DFT results

transition-state theory on r2SCAN+rVV10 (no better than guessing on published processes) predicts that the initial uptake of tricarbonyl(trimethylenemethane)ruthenium after the inhibitor C6H6 (100 Pa; a full layer wherever it stays) on bare Ru(0001) versus methylated amorphous SiO2 (a model of SiOCH), with 2.8 Si-CH3 and 1.4 OH per nm² (precursor at 10 Pa) (remark: this method missed its lab check on sticking probabilities; first steps on ideal surfaces, not a film's selectivity; one patch of a glass that a learned potential made; the limits are for a further step that takes 1 s or no time; the slab may have a lower form; this approach missed its lab check on selectivity; uptake on Ru(0001) is rough; uptake on SiOCH may be too low) has a minimum log10 ratio of the uptake rate on Ru(0001) to that on SiOCH at 250 °C of -4.0 and a log10(uptake rate on Ru(0001) / uptake rate on SiOCH) at 250 °C, upper limit of -2.6.

rev-vdW-DF2 predicts that an ordered monolayer of the sulfonic acid C18H38O3S (R-SO3H → RSO3* + ½ H2, R = octadecyl) on bare Ru(0001) (3.17 molecules per nm², 1 per cell) (remark: this kind of calculation missed its lab check; such tilts were far too large) has an off-normal tilt of the molecular chains of 58 degrees.

r2SCAN+rVV10 predicts that perovskite CaSnO3 (stress-free, space group Pnma) (remark: not checked against measurements) has an ECoN(Sn) of 6, a maximum Sn displacement from the ideal position of 0.00 Å and a maximum O displacement from the ideal position of 0.62 Å.

r2SCAN + T-matrix and Boltzmann transport predicts that substitutional Sc on the Al site (ScAl) in alpha-Al2O3 (space group #167) (isotropic average, with 1e20 neutral defects per cm³) (remark: this method missed its lab check) has a lattice thermal conductivity κL at 300 K for a boundary mean free path of 20 nm of 12.0 W/(m K), a lattice thermal conductivity κL at 300 K for a boundary mean free path of 100 nm of 19.6 W/(m K) and a lattice thermal conductivity κL at 300 K for a boundary mean free path of 1000 nm of 28.9 W/(m K).

r2SCAN ΔSCF on r2SCAN+rVV10 geometries gives a C atom (in C12H14Hf; bonded to 3 H and C; 1.1 Å above the adsorbate-free surface's top heavy atom) of the adsorbed product of the step O-H* + O-Hf(MeCp)2(OMe)* → (O)2Hf(MeCp)2* + MeOH (earlier: Hf(MeCp)2Me(OMe) binds at O-H and loses Me as CH4) on hydroxylated monoclinic HfO2(-111), with 2.3 terminal OH and 2.3 bridging OH per nm² (coverage 0.76 per nm²) (remark: not checked against measurements; the product may have lower forms) a core-level C 1s binding-energy shift (relative to C bonded to 3 H and C in gaseous Hf(MeCp)2Me(OMe)) of -0.16 eV, an initial-state part of the C 1s shift (relative to C bonded to 3 H and C in gaseous Hf(MeCp)2Me(OMe)) of 1.06 eV and a final-state (screening) part of the C 1s shift (relative to C bonded to 3 H and C in gaseous Hf(MeCp)2Me(OMe)) of -1.22 eV.

rev-vdW-DF2 with HSE06 band edges predicts that substitutional Sn on the Se site (SnSe) in ZnSe (using elemental reference phases for the atomic chemical potentials) (remark: not checked against measurements) has a defect formation enthalpy with the Fermi energy at midgap of 3.77 eV and a thermodynamically stable charge state at EF = E_VBM + Eg/2 of 0.00 e.

harmonic transition-state theory on RPBE//rev-vdW-DF2 gives the reaction Rh(acac)(CO)2* → Rh(CO)2* + acac* on Rh(111) precovered with 3.8 NH per nm² (1.57 nm² cell, acac: acetylacetonate) (remark: may be too fast, as any rise to the separated fragments isn't counted) a lg(k_fwd/s⁻¹) at 200 °C of 4.2, a lg(k_fwd/s⁻¹) at 300 °C of 6.0, a lg(k_fwd/s⁻¹) at 400 °C of 7.2 and a log10 γ (reaction probability per gas-phase collision with the surface, no blocking by the layer, 300 °C) of -11.3.

r2SCAN meta-GGA gives a Zn atom (bonded to 4 O; 3.20 Å from the defect) at interstitial H (charge -1; as H on metal; nearest metals Zn at 1.8 Å, In at 1.9 Å, Zn at 2.9 Å, Ga at 3.0 Å and Zn at 3.2 Å) in amorphous In-Ga-Zn oxide (In:Ga:Zn = 1:1:2) (remark: not checked against measurements; a learned potential made the glass; usually not the lowest form at this charge; without the cell's charged background, about 0.2 eV higher per unit of positive charge; with the core hole its sign may differ) an initial-state ΔBE(Zn 1s) vs. the Zn mean in the defect-free film of 0.26 eV and an initial-state chemical shift of the Zn 1s XPS binding energy from the same atom's defect-free value of 0.01 eV.

HISS gives a-In-Ga-Zn-O (In:Ga:Zn = 10:1:1) containing an O_i defect (peroxide site, distances for charge 0: r(In–O_a) = 2.09, 2.24 Å, r(Zn–O_b) = 2.06 Å, r(In–O_b) = 2.14 Å) (remark: a learned potential made the glass; not checked against measurements, and a related check on crystals missed; one site in one model) an Ec − ε(0/2-) of 1.20 eV and an ε(0/2-) − Ev of 1.86 eV.

DFT-LDA predicts that polar orthorhombic (Pca21) ZrO2 with La on 3.12% of the cation sites, Ga on 3.12% of the cation sites and compensating vacancies on 1.56% of the O sites (stress-free, one quasi-random Zr30LaGaO63 cell, uniform polarization reversal with oxygen crossing the cation planes, through Pbcm) (remark: the same calculation in r2SCAN+rVV10 missed its lab check; real films switch at far lower fields) has a forward-switching intrinsic Ec, from the steepest gradient of the energy–polarization path of 14.2 MV/cm and a backward intrinsic coercive field (maximum-slope estimate from the switching path) of 14.2 MV/cm.

PBE0-D3(BJ) gives the gas-phase reaction Si(OMe)3(OiPr) → SiH(OMe)3 + Me2CO (remark: not checked against measurements) an enthalpy of activation at 298 K (one step) of 280.4 kJ mol⁻¹ and a ΔS‡ (298 K, 1 bar), one step of -18 J/(mol K).

ωB97X-D3(BJ) predicts that the vapor-phase oxidative addition (OA) step Co(CO)2(NO) + CH3OH → CoH(CH3O)(CO)2(NO) (remark: spin-contaminated; a species has a lower, rearranged form; the path may end in a higher isomer of the product) has an internuclear distance R(O-H) of the ruptured bond in the reaction product of 3.31 Å, a residual O···H Mayer bond order in the product after cleavage of that bond of 0.03, a d(Co–O) of the new bond in the product of 1.84 Å, a BO_Mayer(Co–O) of the new bond in the product of 0.83, a d(Co–H) of the new bond in the product of 1.51 Å and a BO_Mayer(Co–H) of the new bond in the product of 0.79.

CCSD(T)//ωB97X-D3(BJ) gives the gas-phase dissociative ionization e⁻ + Sb(OMe)2 → Sb(OMe)⁺ + OCH3 + 2 e⁻ (remark: not checked against measurements) a thermochemical threshold at 0 K of 10.61 eV.

RPBE + transition-state theory with a kT/h prefactor predicts that a Si dangling bond (backed by three C) near the interface of SiO2 on the polar faces of 4H-SiC (0.8 Å into the 4H-SiC from interface 1, the Si face, (0001), of 4H-SiC against SiO2, total charge 0, reaction: Si-H + NH3 → Si-NH2 + H2) (remark: one path at one site in one model; the bonds that change differ from those named; a higher saddle may be missing; not checked against measurements) has a log10 of the zero-point-energy-corrected forward reaction frequency in Hz (s⁻¹) at 125 °C of -11.1, a log10 of the zero-point-energy-corrected forward reaction frequency in Hz (s⁻¹) at 400 °C of -1.1, a decadic logarithm of the ZPVE-corrected rate constant of the reverse reaction in s⁻¹ at 125 °C of -13.1 and a decadic logarithm of the ZPVE-corrected rate constant of the reverse reaction in s⁻¹ at 400 °C of -2.2.

r2SCAN meta-GGA predicts that an O atom (bonded to 1 In and 2 Ga; 2.88 Å from the defect) at an O vacancy (charge +2; the missing O was bonded to 1 In, 1 Ga and 1 Zn; nearest metals Zn at 1.7 Å, Ga at 2.0 Å, In at 2.3 Å, Ga at 2.6 Å and Ga at 2.8 Å) in amorphous multicomponent oxide with In, Ga and Zn cations in a mole ratio of 1:3:2 (remark: such values missed their lab check; a learned potential made the glass) has a ¹⁷O QCC (C_Q) of 4.34 MHz and a quadrupolar asymmetry parameter ηQ of 0.71.

r2SCAN with HSE06 band edges predicts that substitutional Sb on the Si site (SbSi) in alpha-Si3N4 (substitutional on Wyckoff letter c (multiplicity 6), nitrogen coordination number 4, mean neighbour distance 1.74 Å) (remark: a further charge may be stable; this method missed its lab check) has a highest stable charge state of 1 e.

DFT (PBEsol) predicts that the band of the rock of CH3 bonded to Si (mixed with the antisymmetric Si-C stretch of CH3 bonded to Si; the 3rd highest in wavenumber of 3 such; 3 modes per cell) at the reacting site after the step O-H* + SiMe3(NMe2) → O-SiMe3* + HNMe2 on Ge(100)-(2×1) surface made up of H–Ge–Ge–OH dimers with all OH groups on one side of the row (simulation cell of 1.3 nm²) (remark: not checked against measurements; the product may have lower forms; rough, from few k-points) has a total in-plane IR intensity per cell (both components added) of 5.0 km/mol.

LAK on r2SCAN geometries predicts that an O atom (bonded to 1 In and 2 Ga; 3.34 Å from the defect) at interstitial H (charge -1; as H on metal; nearest metals Ga at 1.5 Å, Ga at 2.5 Å, In at 2.6 Å, In at 3.0 Å and In at 3.1 Å) in amorphous multicomponent oxide with In, Ga and Zn cations in a mole ratio of 2:2:1 (remark: such values missed their lab check; a learned potential made the glass; usually not the lowest form at this charge; includes a lasting rearrangement of the glass) has a ¹⁷O QCC (C_Q) of 2.51 MHz.

ωB97M-V without VV10//ωB97X-D3(BJ) predicts that gaseous HfFCl2 (name: dichlorofluorohafnium) has a dipole moment of 0.02 D.

r2SCAN+rVV10 predicts that AlN (wurtzite), B content 8.33% of cation sites ((0001) thin film under -2% biaxial strain, one quasirandom Al44B4N48 supercell) has a mean Born effective charge of Al, ⊥ c of 2.53 e, a mean BEC of Al along c of 2.67 e, a mean Born effective charge of B, ⊥ c of 2.31 e, a mean BEC of B along c of 2.39 e, a mean Born effective charge of N, ⊥ c of -2.51 e and a mean BEC of N along c of -2.65 e.

LAK on r2SCAN geometries gives an O atom (bonded to 2 In and 1 Ga at 1.85 to 2.17 Å) in InGaZnO4 (amorphous) (non-defective cell, melt-quench realization 5) (remark: such values missed their lab check; a learned potential made the glass) a ¹⁷O QCC (C_Q) of 4.52 MHz.

DFT (PBEsol) gives polar orthorhombic ZrO2 (space group 29) with cation-site Be at 9.38% and compensating O vacancies on 4.69% of the O sublattice (0 GPa, Zr29Be3O61 quasirandom supercell, single configuration, single domain, 1-axis on the long axis, 3-axis on the polarization vector as defined from cubic fluorite) (remark: not checked against measurements; a more distorted form of the stress-free polar phase is lower) a d33 of 0.2 pm/V, a d31 of 0.3 pm/V, a d32 of -1.4 pm/V, a d15 of 1.6 pm/V, a d24 of 10.2 pm/V and a film piezoelectric modulus d33,f under substrate clamping, along c of -0.15 pm/V.

ωB97X-D3(BJ) gives gaseous CHCl (name: chloromethylene) (remark: a ground state's spin is unsure) a Hirshfeld partial charge on carbon of -0.09 e, a Hirshfeld partial charge on hydrogen of 0.05 e and a Hirshfeld partial charge on chlorine of 0.04 e.

transition-state theory with Eckart tunneling on ωB97M-V//ωB97X-D3(BJ) gives the gas-phase protolysis SiH2Cl2 + CH3CH(CH3)OH → SiH2ClOCH(CH3)2 + HCl (remark: this method missed its lab check on rates) a decadic logarithm of the reaction rate constant in cm³ per molecule per second at 100 °C in the high-pressure limit of -19.3, a decadic logarithm of the reaction rate constant in cm³ per molecule per second at 200 °C in the high-pressure limit of -18.5, a decadic logarithm of the reaction rate constant in cm³ per molecule per second at 300 °C in the high-pressure limit of -17.9 and a decadic logarithm of the reaction rate constant in cm³ per molecule per second at 400 °C in the high-pressure limit of -17.5.

ωB97M-V//ωB97X-D3(BJ) predicts that cleavage of the CHI–F bond in gas-phase CHFI (remark: not checked against measurements; a ground state's spin is unsure) has a dissociation energy at 0 K of 4.85 eV.

DFT-LDA predicts that polar orthorhombic Hf0.5Zr0.5O2 (space group 29) with cation-site La at 12.5% and compensating O vacancies on 3.12% of the O sublattice (ε_biax = 0%, (111) film, one Hf14Zr14La4O62 SQS, monodomain, axes: 1 long, 3 along P (P = 0 in fluorite)) (remark: not checked against measurements; the polar phase is strongly distorted) has a piezoelectric tensor element e31 of 0.00 C m⁻², a piezoelectric tensor element e32 of -1.44 C m⁻², a piezoelectric tensor element e15 of 0.25 C m⁻² and a piezoelectric tensor element e24 of 0.73 C m⁻².

r2SCAN+rVV10 gives the reaction O-H* + HfCl4 → O-HfCl3* + HCl at a full inhibitor layer of acetic acid (bound by AcOH + OH* → C2H3O2* + H2O; 5.6 per nm²), less one molecule per cell, on Cu2O(100) with 5.6 bridging OH per nm² (a model of copper's native oxide) (1.43 nm² cell) (remark: an unconfirmed saddle) a net Bader charge of the reacting O atom at the TS of -1.22 e, a net Bader charge of the reacting H atom at the TS of 0.45 e, a net Bader charge of the reacting Hf atom at the TS of 2.54 e and a net Bader charge of the reacting Cl atom at the TS of -0.52 e.

DD-PBE0 on HSE06 geometries predicts that the complex formed by substitutional Mg on the In site and a vacancy on the O sublattice (MgIn–VO) in bixbyite In2O3 (charge +2, spin 1/2, on the In site with 6 O at a mean 2.19 Å, about C1 symmetry, nucleus: In with 6 O at 2.11 to 2.27 Å, 2.27 Å from the atom with the most spin) (remark: the isotropic part lacks core polarization) has a ¹¹⁵In isotropic hyperfine constant of -60.3 MHz and an axial hyperfine parameter b for indium-115 (with A∥ = a + 2b) of -1.80 MHz.

optB88-vdW//r2SCAN+rVV10 predicts that the reaction O-H* + Ru(PhEt)(Et-chd) → O-Ru(PhEt)(Et-chd·H)* (Ru(PhEt)(Et-chd) = (1-ethyl-1,4-cyclohexadiene)(ethylbenzene)ruthenium) on hydroxylated monoclinic ZrO2(-111), with 4.5 bridging OH per nm² (1.33 nm² cell) (remark: r2SCAN+rVV10 missed its lab check on barriers; a lower path may exist) has an activation energy from the adsorbed state of 1.20 eV and a transition-state energy referenced to the reactants at infinite separation of 0.01 eV.

HSE06 hybrid DFT gives substitutional Ge on the N site (GeN) in AlN (total spin moment of 2 μB in the +3 charge state and 3 μB in the +2 charge state) (remark: one charge is never the lowest (negative U)) an ε(3+/2+) − Ev of 0.95 eV and an Ec − ε(3+/2+) of 4.64 eV.

HSE06 hybrid DFT predicts that an O vacancy with added H near the interface of amorphous Al2O3 on amorphous InGaZn4O7 (0.4 Å into the amorphous Al2O3 from interface 2) (remark: one site in one model; a nearby site is lower; a lower state of another sort isn't counted; includes a wider rearrangement of the stack; an unsure charge correction; a lower structure may be missing; the passivant doesn't stay bonded at the defect; not checked against measurements) has a binding energy of H relative to interstitial H at 4.5 Å into the amorphous Al2O3, positive for bound, EF at the a-InGaZn4O7 VBM of 0.70 eV and an Eb(H) referenced to H interstitial 4.5 Å inside a-Al2O3, bound > 0, EF = EC of a-InGaZn4O7 of 0.70 eV.

r2SCAN+rVV10 predicts that the reaction Ru(tmm)(CO)3 → Ru(tmm)(CO)2* + CO (Ru(tmm)(CO)3 = tricarbonyl(trimethylenemethane)ruthenium) at a full inhibitor layer of butyltrihydroxysilane (bound by Si(nBu)(OH)3 + H* → SiC4H11O2* + H2O; 2.8 per nm²), less one molecule per cell, on amorphous SiO2 with 4.1 OH per nm² (1.45 nm² cell) (remark: one patch of a glass that a learned potential made; the slab has a lower form) has a TS bond length of the reacting Ru–O pair of 2.83 Å and a TS bond length of the reacting Ru–C pair of 3.11 Å.